r²SCAN run on TiCdBr3Cl3, two-dimensional crystal (remark: doubtful: it includes the strain energy of another functional's geometry) finished: energy of mixing from CdTiCl6 and CdTiBr6 as such sheets = -0.673 meV/atom